DFT results

| Crystal | Case | Method | Remark | O 1s BE shift (initial state only) vs. mean O BE of the defect-free film [eV] | Initial-state O 1s core-level binding energy shift relative to the same atom in the defect-free structure [eV] |
|---|---|---|---|---|---|
| amorphous InZnO_x (In/Zn = 1/2) | O atom (bonded to 2 In and 2 Zn; 3.61 Å from the defect) at an O vacancy (charge +2; the missing O was bonded to 4 Zn; nearest metals Zn at 2.0 Å, Zn at 2.4 Å, Zn at 2.8 Å, Zn at 2.8 Å and Zn at 3.1 Å) | r2SCAN | not checked against measurements; a learned potential made the glass; includes a lasting rearrangement of the glass; without the cell's charged background, about 0.2 eV higher per unit of positive charge; with the core hole its sign may differ | -0.15 | 0.48 |
| amorphous InZnO_x (In/Zn = 1/1) | O atom (bonded to 4 In; 2.74 Å from the defect) at interstitial H (charge -1; as H on metal; nearest metals In at 1.9 Å, Zn at 2.0 Å, In at 2.2 Å, In at 3.0 Å and In at 3.4 Å) | r2SCAN | not checked against measurements; a learned potential made the glass; usually not the lowest form at this charge; includes a lasting rearrangement of the glass; without the cell's charged background, about 0.2 eV higher per unit of positive charge; with the core hole its sign may differ | 0.12 | 0.05 |
| amorphous In2O3 | O atom (bonded to 4 In; 3.39 Å from the defect) at an O vacancy holding one H (charge +1; as H on metal; the missing O was bonded to 3 In; nearest metals In at 2.1 Å, In at 2.2 Å, In at 2.3 Å, In at 3.1 Å and In at 3.2 Å) | r2SCAN | not checked against measurements; a learned potential made the glass; without the cell's charged background, about 0.2 eV higher per unit of positive charge; with the core hole its sign may differ | 0.23 | 0.02 |
| amorphous indium gallium zinc oxide with an atomic ratio of In:Ga:Zn = 4:1:1 | O atom (bonded to 1 In, 1 Ga and 1 Zn; 3.16 Å from the defect) at an O vacancy holding one H (charge -1; as H on metal; the missing O was bonded to 2 In, 1 Ga and 1 Zn; nearest metals In at 1.7 Å, Ga at 1.8 Å, Zn at 2.3 Å, In at 2.5 Å and Zn at 3.8 Å) | r2SCAN | not checked against measurements; a learned potential made the glass; metals trap two of the electrons, and in HSE06 such forms are almost never as stable as charge +1; without the cell's charged background, about 0.2 eV higher per unit of positive charge; with the core hole its sign may differ | 0.17 | 0.07 |
| amorphous indium gallium zinc oxide with an atomic ratio of In:Ga:Zn = 3:1:2 | O atom (bonded to 2 In and 2 Zn; to 1 In and 2 Zn without the defect; 3.14 Å from the defect) at an O vacancy holding one H (charge -1; as H on metal; the missing O was bonded to 1 In, 1 Ga and 2 Zn; nearest metals Ga at 2.0 Å, Zn at 2.1 Å, Zn at 2.1 Å, In at 2.5 Å and Ga at 3.3 Å) | r2SCAN | not checked against measurements; a learned potential made the glass; it may ionize in a larger cell; metals trap two of the electrons, and in HSE06 such forms are almost never as stable as charge +1; without the cell's charged background, about 0.2 eV higher per unit of positive charge; with the core hole its sign may differ | -0.45 | 0.32 |
| amorphous GaZnO_x (Ga/Zn = 1/1) | O atom (bonded to 3 Ga; 3.79 Å from the defect) at an O vacancy (charge 0; the missing O was bonded to 1 Ga and 2 Zn; nearest metals Ga at 1.5 Å, Zn at 1.8 Å, Zn at 2.1 Å, Ga at 2.8 Å and Ga at 3.3 Å) | r2SCAN | not checked against measurements; a learned potential made the glass; with the core hole its sign may differ | -0.22 | 0.00 |
| amorphous indium gallium zinc oxide with an atomic ratio of In:Ga:Zn = 5:1:3 | O atom (bonded to 2 In, 1 Ga and 1 Zn; 3.40 Å from the defect) at interstitial H (charge +1; as a hydroxyl; nearest metals Zn at 2.4 Å, Zn at 2.5 Å, Zn at 2.5 Å, In at 2.6 Å and In at 2.7 Å) | r2SCAN | not checked against measurements; a learned potential made the glass; the structure isn't a minimum in HSE06; includes a lasting rearrangement of the glass; without the cell's charged background, about 0.2 eV higher per unit of positive charge; with the core hole its sign may differ | 0.35 | 0.07 |
| amorphous In-Ga-Zn oxide (In:Ga:Zn = 1:2:1) | O atom (bonded to 3 Ga; 2.70 Å from the defect) at an O vacancy (charge +2; the missing O was bonded to 1 In and 2 Ga; nearest metals Ga at 2.1 Å, Ga at 2.3 Å, In at 3.2 Å, In at 3.4 Å and Ga at 3.5 Å) | r2SCAN | not checked against measurements; a learned potential made the glass; the structure isn't a minimum in HSE06; includes a lasting rearrangement of the glass; without the cell's charged background, about 0.2 eV higher per unit of positive charge; with the core hole its sign may differ | 0.40 | 0.34 |
| amorphous indium gallium zinc oxide with an atomic ratio of In:Ga:Zn = 1:3:2 | O atom (bonded to 3 Ga; 2.17 Å from the defect) at interstitial H (charge -1; as a hydroxyl; nearest metals Zn at 2.6 Å, Zn at 2.7 Å, Ga at 2.7 Å, In at 2.8 Å and Ga at 2.9 Å) | r2SCAN | not checked against measurements; a learned potential made the glass; metals trap two of the electrons, and in HSE06 such forms are almost never as stable as charge +1; without the cell's charged background, about 0.2 eV higher per unit of positive charge; with the core hole its sign may differ | 0.79 | 0.16 |
| amorphous In-Zn oxide (In:Zn = 2:1) | O atom (bonded to 3 In and 1 Zn; 3.60 Å from the defect) at an O vacancy holding one H (charge +1; as H on metal; the missing O was bonded to 3 In; nearest metals In at 1.7 Å, In at 2.0 Å, In at 3.3 Å, Zn at 3.5 Å and In at 3.6 Å) | r2SCAN | not checked against measurements; a learned potential made the glass; includes a lasting rearrangement of the glass; without the cell's charged background, about 0.2 eV higher per unit of positive charge; with the core hole its sign may differ | -0.25 | -0.22 |
| amorphous GaZnO_x (Ga/Zn = 2/1) | O atom (bonded to 3 Ga; 2.88 Å from the defect) at an O vacancy (charge 0; the missing O was bonded to 2 Ga and 1 Zn; nearest metals Ga at 1.4 Å, Ga at 1.6 Å, Zn at 2.4 Å, Ga at 3.1 Å and Ga at 3.3 Å) | r2SCAN | not checked against measurements; a learned potential made the glass; with the core hole its sign may differ | 0.71 | -0.01 |
| amorphous indium gallium zinc oxide with an atomic ratio of In:Ga:Zn = 2:1:3 | O atom (bonded to 1 In, 1 Ga and 2 Zn; 2.44 Å from the defect) at an O vacancy holding two H (charge 0; as two H on metals; the missing O was bonded to 3 In and 1 Zn; nearest metals In at 2.0 Å, In at 2.1 Å, Zn at 2.5 Å, In at 2.6 Å and Zn at 3.2 Å) | r2SCAN | not checked against measurements; a learned potential made the glass; with the core hole its sign may differ | 0.13 | 0.32 |